wurtzite SiGe, (11-20) surface, 9.9 Å film, hydrogen-capped by PBE -> slab thickness between the outermost non-H nuclei 7.839 Å, smallest separation between two non-hydrogen atoms 2.408 Å